Simulation summary

*SiOH → *OH + *Si over W(110) by optB88-vdW//rev-vdW-DF2 (remark: not checked against measurements) => reaction energy with each species adsorbed separately -0.14 eV
gaseous W(vinyl)Cl5, name: pentachloro(vinyl)tungsten by ωB97X-D3(BJ) => zero-point vibrational energy (ZPVE) 1.320 eV
a Si dangling bond (backed by two Si and one O) with added SH near the interface of HfO2 on Si(001), 0.5 Å into the Si from interface 1, the upper (001) face of Si against HfO2 by HSE06 hybrid DFT (remark: one site in one model; the passivant also bonds to other atoms) => total spin magnetisation in charge state 0 0.00 μ_B
rearranged form of bare C54-TiSi2(001), after adsorbing 5.1 Cl per nm², removal of one surface atom as TiCl(g), periodic surface cell, 1.57 nm² in area by rev-vdW-DF2//r²SCAN+rVV10 (remark: not checked against measurements; a rebuilt layer, which a real surface needn't reach; an upper bound) => energy of removal at the most favourable site found, using surface ligands where any are needed 6.14 eV
amorphous In-Ga-Zn oxide (In:Ga:Zn = 1:1:2), Zn atom (bonded to 4 O; 2.66 Å from the defect) at interstitial H (charge -1; as H on metal; nearest metals Zn at 1.7 Å, In at 1.9 Å, Zn at 2.7 Å, Ga at 2.9 Å and Zn at 3.4 Å) by r2SCAN meta-GGA (remark: not checked against measurements; a learned potential made the glass; usually not the lowest form at this charge; includes a lasting rearrangement of the glass; without the cell's charged background, about 0.2 eV higher per unit of positive charge; with the core hole its sign may differ) => initial-state contribution to the Zn 1s binding energy shift from the average over Zn atoms in the defect-free film -0.07 eV, defect-induced initial-state shift in the Zn 1s binding energy of the same atom -0.11 eV
conversion of adsorbed ScI3 and adsorbed AlCl2 into adsorbed AlCl2I and adsorbed ScI2 on Al/Sc-terminated Al3Sc(111) by harmonic transition-state theory on optB88-vdW//rev-vdW-DF2 (remark: the same calculation in rev-vdW-DF2 missed its lab check on barriers; the barrier may be too low, as DFT didn't follow the whole path; a lower minimum lies just before the saddle) => log₁₀(k1/s⁻¹), forward step, per site with θ = 1 for each adsorbed reactant, T = 200 °C 4.3, log₁₀(k1/s⁻¹), forward step, per site with θ = 1 for each adsorbed reactant, T = 300 °C 5.9, log₁₀(k1/s⁻¹), forward step, per site with θ = 1 for each adsorbed reactant, T = 400 °C 7.0
thermal ALD of rhodium on Rh(211) with RhCp(CO)2 as the precursor and H2O as the co-reactant, doses: 10 Pa for 2 s then 100 Pa for 10 s, with 5 s purges by a mean-field microkinetic model on rev-vdW-DF2 (worse than guessing on published processes) (remark: this model missed its lab check; every site acts as a step edge in the model; the precursor already loosens a ligand as it lands; the model has no sink for the precursor's carbon, so any that stays limits growth; self-limited growth) => net Rh GPC at 300 °C 3.9 atoms/nm², net Rh GPC at 400 °C 3.9 atoms/nm²
an isolated pair of neutral Si and Rh atoms, lowest electronic state found, head-on collision, by centre-of-mass energy by scalar-relativistic r²SCAN (remark: not checked against measurements) => minimum interatomic separation R_min in a collision at 1 eV 1.574 Å, minimum interatomic separation R_min in a collision at 3 eV 1.520 Å, minimum interatomic separation R_min in a collision at 10 eV 1.396 Å, minimum interatomic separation R_min in a collision at 30 eV 1.221 Å, minimum interatomic separation R_min in a collision at 100 eV 0.992 Å, minimum interatomic separation R_min in a collision at 300 eV 0.764 Å
Al(CH3)I2(ads) on Al3Ta(110) with Al termination by rev-vdW-DF2 => nearest surface Ta distance from adsorbate Al 2.78 Å, shortest aluminum-aluminum bond from adsorbate to surface 2.94 Å, nearest surface Al distance from adsorbate I 2.75 Å, intramolecular Al–C bond length of the adsorbed species 1.99 Å, intramolecular C–H bond length of the adsorbed species 1.10 Å, length of the longest Al-I bond within the adsorbed species 2.85 Å
Cl-covered Si(001)-2×1, reaction Si2H6(g) + Cl* → SiH3* + SiH3Cl(g) (exchange with a surface group; the two bonds swap partners) at a surface Si atom, 2.36 nm² cell by ωB97M-V//r²SCAN+rVV10 with a CCSD(T) cluster correction (remark: not checked against measurements) => pre-reaction adsorption energy, negative when bound -0.25 eV, reaction energy from separated reactants to separated products -0.41 eV, reaction energy to the adsorbed product state, referenced to the separated reactants, before desorption -0.41 eV
TiCl4 on OH/H-terminated Ge(100)-(2×1), one of each per dimer, with the OH groups all on one side of the dimer row, intact molecule, surface coverage 0.78 nm^-2 by RPBE-D3//r²SCAN+rVV10 (remark: not checked against measurements) => E_ads (negative for stable adsorption) -0.97 eV
free pair of neutral aluminum and rhodium atoms, lowest state found, referenced to the free atoms by scalar-relativistic LDA (remark: not checked against measurements) => V(r = 0.2 Å) 10587.5 eV, V(r = 0.25 Å) 6484.9 eV, V(r = 0.3 Å) 4247.2 eV, V(r = 0.35 Å) 2947.0 eV, V(r = 0.4 Å) 2111.3 eV, V(r = 0.45 Å) 1515.6 eV